DFT results

| formula | space group | system | method | result | measured |
|---|---|---|---|---|---|
| ScBiSe2Te | - | nanosheet | PET-OMat-S (machine-learned potential) | lowest zone-center optical phonon frequency (negative if imaginary) 47.36 cm⁻¹ | - |
| cubic NbNiSi | F-43m | - | revPBE | lowest zone-center optical phonon frequency (negative if imaginary) 255.6 cm⁻¹ | - |
| Hg3S2Se | Imm2 | - | Stillinger-Weber (force field) | lowest zone-center optical phonon frequency (negative if imaginary) 59.60 cm⁻¹ | - |
| monoclinic CsBiO2 | C2/c | - | DFT (PBE) | lowest zone-center optical phonon frequency (negative if imaginary) 41.03 cm⁻¹ | - |
| orthorhombic TaW2 | Fmmm | +1.5% biaxial strain in the (001) plane, other dimensions held | SevenNet-0 (machine-learned potential) | lowest zone-center optical phonon frequency (negative if imaginary) 57.28 cm⁻¹ | - |
| Hg3NF3 | Pm-3m | - | DFT (PBEsol) | lowest zone-center optical phonon frequency (negative if imaginary) 34.29 cm⁻¹ | - |
| galena (PbS) | Fm-3m | -1.2% uniaxial strain along [001] | r2SCAN meta-GGA | lowest zone-center optical phonon frequency (negative if imaginary) 62.96 cm⁻¹ | - |
| ordered W0.5Mo0.5Se2 | - | nanosheet | GFN1-xTB (tight binding) | lowest zone-center optical phonon frequency (negative if imaginary) 88.42 cm⁻¹ | - |
| alpha-MgCl2 | - | at 1 GPa | PBE+D3(BJ) | lowest zone-center optical phonon frequency (negative if imaginary) 162.2 cm⁻¹; ⟨ε_∞⟩ 2.959; orientationally averaged refractive index in the long-wavelength limit 1.720; double refraction (n_e − n_o) -0.059 | MgCl2 (R-3m) at ambient pressure: refractive index 1.59 (298 K) |
| rhombohedral InGaSeTe | R3m | -1% biaxial strain in the (0001) plane | SevenNet-0+D3(BJ) (machine-learned potential) | lowest zone-center optical phonon frequency (negative if imaginary) 26.74 cm⁻¹ | - |
| β-MgPd3 | Pm-3m | - | DFT (PBEsol) | lowest zone-center optical phonon frequency (negative if imaginary) 140.7 cm⁻¹ | - |
| hexagonal AlBNAs | P-6m2 | - | rVV10 | lowest zone-center optical phonon frequency (negative if imaginary) -86.40 cm⁻¹ | - |
| monoclinic SnGe3Si2N8 | Pm | - | MACE-MPA-0 (machine-learned potential) | lowest zone-center optical phonon frequency (negative if imaginary) 87.59 cm⁻¹ | - |
| orthorhombic Nb2V2CN3 | Cmmm | - | PET-MAD-S 1.6 (machine-learned potential) | lowest zone-center optical phonon frequency (negative if imaginary) 131.6 cm⁻¹ | - |
| orthorhombic ordered Sn0.5Si0.5O2 | Cmmm | -3% biaxial strain in the (001) plane, other dimensions held | DFT (PBE) | lowest zone-center optical phonon frequency (negative if imaginary) 97.82 cm⁻¹; ⟨ε_∞⟩ 3.982 | - |
| AuPZr2O6 | P4/mmm | - | MACE-MPA-0 (machine-learned potential) | lowest zone-center optical phonon frequency (negative if imaginary) -417.2 cm⁻¹ | - |
| rhombohedral ordered AlP0.5Sb0.5 | R3m | - | DFT (PBEsol) | lowest zone-center optical phonon frequency (negative if imaginary) 69.22 cm⁻¹ | - |
| rhombohedral Cd2Zn3S4Se | R3m | - | r2SCAN meta-GGA | lowest zone-center optical phonon frequency (negative if imaginary) 32.64 cm⁻¹; ⟨ε_∞⟩ 5.650; orientationally averaged refractive index in the long-wavelength limit 2.377 | - |
| monoclinic Ta5Pt3Si8 | Pm | - | PET-OMAD-S (machine-learned potential) | lowest zone-center optical phonon frequency (negative if imaginary) 52.19 cm⁻¹ | - |
| trigonal Ga3PAs2 | P3m1 | -1.5% biaxial strain in the (0001) plane | SevenNet-0 (machine-learned potential) | lowest zone-center optical phonon frequency (negative if imaginary) 57.74 cm⁻¹ | - |
| Si3C | P-4m2 | +1.2% biaxial strain in the (001) plane | DFT-LDA | lowest zone-center optical phonon frequency (negative if imaginary) 192.7 cm⁻¹ | - |
| PbCl2 | - | nanosheet, +3% biaxial strain in its plane | DFT (PBE) | lowest zone-center optical phonon frequency (negative if imaginary) 62.65 cm⁻¹ | - |
| NaV2S4 | P2/m | - | MACE-MPA-0 (machine-learned potential) | lowest zone-center optical phonon frequency (negative if imaginary) -90.72 cm⁻¹ | - |
| hexagonal MoNi2Cu | P-6m2 | - | PET-OMat-S (machine-learned potential) | lowest zone-center optical phonon frequency (negative if imaginary) 96.90 cm⁻¹ | - |